{"compound": "a-InGaZnO₄ (cooling rate 3 K/ps)", "system": "In atom (bonded to 5 O; 3.61 Å from the defect) at an O vacancy holding one H (charge -1; as H on metal; the missing O was bonded to 1 In, 1 Ga and 1 Zn; nearest metals In at 1.7 Å, Ga at 1.8 Å, Zn at 2.1 Å, Zn at 2.8 Å and Ga at 3.1 Å)", "method": "DFT (r2SCAN)", "remark": "not checked against measurements; a learned potential made the glass; metals trap two of the electrons, and in HSE06 such forms are almost never as stable as charge +1; without the cell's charged background, about 0.2 eV higher per unit of positive charge; with the core hole its sign may differ", "initial-state In 1s binding-energy shift (relative to its element's mean in the defect-free film) [eV]": -0.10, "initial-state In 1s binding-energy shift (relative to the same atom without the defect) [eV]": -0.05}